With hybrid DFT (HSE06), we obtain for La replacing Sr in ordered Ba0.5Sr0.5Al2 (F-43m) (sublattice concentration 1/4) a substitution energy of -0.97 eV.

With r2SCAN+D3(BJ)-ATM, we obtain for Sc replacing Sn in lanthanum stannate pyrochlore (sublattice concentration 1/8) (remark: doubtful: it includes the strain energy of another functional's geometry) a substitution energy of -2.36 eV.

Calculations on Ag replacing Mg (site 2 of 3) in Mg7Sb (P-6m2) (sublattice concentration 1/42) with hybrid DFT (HSE06) (remark: doubtful) yield a substitution energy of -0.30 eV.

With DFT (LDA), we obtain for Rb substituting for Ba in BaSe2S (P-421m) (1 in 8) (remark: doubtful: it includes the strain energy of another functional's geometry) a substitution energy of 2.93 eV.

Calculations on Ag replacing Pt (10-fold site) in Al2Pt8Si (P-1) (sublattice concentration 1/24) with PET-OMat-S (machine-learned potential) yield a substitution energy of 0.39 eV.

With WC, we obtain for W substituting for In in antiperovskite Sc3InN (Pm-3m) (1 in 8) (remark: doubtful: it includes the strain energy of another functional's geometry) a substitution energy of 3.41 eV.

With SevenNet-l3i5 (machine-learned potential), we obtain for Rh replacing Ru in RuLa2NaO6 (P2_1/c) (sublattice concentration 1/4) (remark: not the ground state) a substitution energy of 1.29 eV.

Calculations on Hf replacing La in AlGa4Pt3La2 (P-4m2) (sublattice concentration 1/8) with r2SCAN+SOC (remark: doubtful: it includes the strain energy of another functional's geometry) yield a substitution energy of 1.94 eV.

With OFR2, we obtain for In replacing Mg in PdPtZrMg (F-43m) (sublattice concentration 1/8) (remark: doubtful: it includes the strain energy of another functional's geometry) a substitution energy of 0.13 eV.

With PET-OMat-S (machine-learned potential), we obtain for Mo replacing Si in TaSi2 (tantalum disilicide) (P3_112) (sublattice concentration 1/18) a substitution energy of 1.89 eV.

Calculations on W substituting for Ca in CaF2 (Fm-3m) (1 in 8) with vdW-DF2 (remark: doubtful: it includes the strain energy of another functional's geometry) yield a substitution energy of 10.77 eV.

Calculations on F replacing O (site 3 of 4) in ordered Mg0.5Zn0.5O (Cmmm) (sublattice concentration 1/12) with hybrid DFT (HSE06) (remark: doubtful: it includes the strain energy of another functional's geometry) yield a substitution energy of 1.48 eV.

With PET-OMat-S (machine-learned potential), we obtain for Li replacing Pb (site 2 of 2) in CdPb3Te4 (Cmmm) (sublattice concentration 1/12) a substitution energy of -0.52 eV.

Calculations on Zn replacing Ag in CuAgYCa (F-43m) (sublattice concentration 1/8) with r2SCAN+rVV10+SOC yield a substitution energy of -0.06 eV.

With DFT (r2SCAN), we obtain for Br replacing Te (site 2 of 6) in Zn2CdBe3Te6 (P3m1) (sublattice concentration 1/24) a substitution energy of 1.14 eV.

Calculations on As replacing Se in HfSeH2 (R3m) (sublattice concentration 1/16) with N12 (remark: doubtful) yield a substitution energy of 1.34 eV.

With DFT (r2SCAN), we obtain for Cu substituting for Al in TaCo2Al (Fm-3m) (1 in 8) a substitution energy of 1.98 eV.

Calculations on W replacing Mo in Mo2CaO4 (Imma) (sublattice concentration 1/8) with hybrid DFT (HSE06) yield a substitution energy of 1.03 eV.

Calculations on Sb replacing Sn (site 1 of 3) in PtSn3S4Se4 (P3m1) (sublattice concentration 1/9) with rVV10 yield a substitution energy of 0.66 eV.

With PET-OMat-S (machine-learned potential), we obtain for Al replacing Si in SrSi2-type barium silicide (sublattice concentration 1/32) a substitution energy of 0.00 eV.

With hybrid DFT (HSE06), we obtain for Co replacing Zr (3-fold site) in hexagonal zirconium(II) oxide (sublattice concentration 1/18) a substitution energy of 5.20 eV.

With hybrid DFT (HSE06), we obtain for Pt replacing Al (site 4 of 4) in kyanite (Al2SiO5) (P-1) (sublattice concentration 1/8) a substitution energy of 8.49 eV.

Calculations on Sb replacing Se (site 1 of 3) in Ag3PSe4 (Pmn2_1) (sublattice concentration 1/16) with DFT (r2SCAN) yield a substitution energy of 1.15 eV.

With r2SCAN+D3(BJ), we obtain for Be replacing Al (next to 4 As) in Al3As2Sb (Pmn2_1) (sublattice concentration 1/12) (remark: doubtful) a substitution energy of 1.32 eV.